Calculated properties

* SrCoOSe (space group P63mc, hexagonal): r²SCAN electric field gradient Vzz at Sr 7.98 ×10²¹ V/m², EFG asymmetry (Sr) 0.02, Sr quadrupolar coupling constant CQ (absolute value) 58.9 MHz, highest ν_NQR(Sr) 9.81 MHz, electric field gradient Vzz at Co 3.19 ×10²¹ V/m², EFG asymmetry (Co) 0.25
* KNi(SeO4)2 (space group P-1): r2SCAN+U hole effective mass mh* at 8° from the b* axis 1.6 m_0, hole effective mass at 6° from the a axis 3.3 m_0